Crystal  Space group  System  Functional  Calculated E$_g$ (direct) [eV]
Al$_4$PAs$_2$Sb  Pm  -  revPBE  0.997
Al$_2$NCl  -  atomically thin sheet  HSE06+D3(BJ)  3.542